With DFT (r2SCAN), we obtain for Y2IrAl4Ge2 (space group No. 139) a maximum phonon energy of 54 meV.